amorphous SiO2 surface bearing 4.1 OH groups per nm², reaction O-H* + (O)2Si(SiCl3)Cl* → (O)3Si(SiCl3)* + HCl (later ligand exchange; following O-H* + Si2Cl6 → O-Si(SiCl3)Cl2* + HCl and then O-H* + O-Si(SiCl3)Cl2* → (O)2Si(SiCl3)Cl* + HCl; the grafted Si is bonded to two O of the surface; SiCl3 = trichlorosilyl), surface cell area 1.45 nm²
functional: HSE06-D3(BJ)//r2SCAN+rVV10
remark: r2SCAN+rVV10 missed its lab check on barriers; may be largely strain; one patch of a glass that a learned potential made
activation barrier: 2.96 eV
barrier for the back reaction of the adsorbed products: 0.96 eV